We ran rev-vdW-DF2//r2SCAN+rVV10 on the etch step (*Si)2(*SiCl)CCl + HCl(g) → (*Si)(*SiCl)CHCl + *SiCl (HCl breaking the C-Si back bond; C in place of the reacting Si atom) on dimerized Si(100)-(2×1) with one terminal Si-Cl bond per dimer atom (in-plane cell area of 1.18 nm²) (remark: not checked against measurements) and found that its ΔE_ads prior to reaction (< 0 when bound) is -0.16 eV and its E_rxn (product minus isolated reactants) is -0.16 eV.